Computed values

(6 3 1) Mo8 W1 surface (space group I4/mmm)
functional: DFT-r2SCAN
surface energy per unit area: 3.18 J/m^2

K1 Li1 Mg1 Te2 (space group P3m1)
functional: the study of doping limits (r²SCAN, against HSE06's band edges)
p-type pinning level E_pin − E_VBM: 0.64 eV
depth of the n-type pinning level below the bottom of the conduction band: 0.35 eV

Mg1 O3 Zn2 (space group Cmc21)
functional: r²SCAN+rVV10
crystallographic density Dx: 4.80 g/cc
energy relative to the most stable decomposition products: 41 meV/atom
cohesive energy Ec: 4.37 eV atom⁻¹

As2 Ca3 Pt1 (space group Pnma)
functional: r²SCAN+rVV10
total magnetic moment per atom: 0.00 μB/atom

Ta4FeGa (space group P4/mcc), species: O2
functional: DFT-r2SCAN
energy liberated on incorporation of O2: 8.74 eV per molecule
first-step O2 uptake by mass: 2.0 %

Ni1 Rh1 Sr2 (space group R3m)
functional: DFT-r2SCAN
shear modulus G: 11 GPa
Young's modulus E: 28 GPa

Ba1 Ge1 N2 (space group Cmce)
functional: DFT-r2SCAN
formation energy: -0.69 eV atom⁻¹

Mn11 Pd21 (space group P4/mmm)
functional: DFT-r2SCAN
calculated bandgap: 0.00 eV

PbSi7N10 (space group Pc)
functional: DFT-r2SCAN
crystallographic density Dx: 4.21 g/cc
energy relative to the most stable decomposition products: 67 meV/atom
cohesive energy Ec: 5.73 eV atom⁻¹

Cu1 Pd1 Sc2 (space group P4/mmm)
functional: DFT-r2SCAN
compression modulus: 108 GPa

Ca2 Ir1 (space group I4/mcm)
functional: DFT-r2SCAN
average volume per atom: 25.1 Å³ per atom

(11-21) Ba1 In2 Pd3 surface (space group P6/mmm)
functional: DFT-r2SCAN
remark: perhaps lowered by a distortion
surface energy per unit area: 0.91 J/m^2

ordered CdSn0.5Si0.5P2 (space group I-4)
functional: DFT-HSE06
valence band complexity factor Nv*K* from HSE06: 1.6
HSE06 hole effective mass along the lightest direction: 0.49 mₑ
mh* in the heaviest direction (HSE06): 0.67 mₑ
smallest HSE06 direct gap between the top two valence bands near the band edge: 0.04 eV
assured valence-band Fermi surface complexity factor Nv*K* from HSE06: 1.6
assured DOS mass md* for holes from HSE06: 0.82 mₑ

Hf4 In5 Pt2 (space group P2/m)
functional: DFT-r2SCAN
formation energy: -0.56 eV atom⁻¹

Na2Sr6Ni (space group Fm-3m), (331) surface, no spin
functional: DFT-r2SCAN
remark: perhaps lowered by a distortion
surface energy per unit area: 0.33 J/m^2

Heusler Pd2TiIn
functional: r²SCAN+rVV10
elongation of the equilibrium crystal shape: 1
degree of flatness of the equilibrium particle shape: 1
⟨γ⟩_Wulff: 1.749 J/m^2
5 nm particle formation energy: -0.406 eV atom⁻¹
equilibrium crystal shape (ECS) sphericity Ψ: 0.95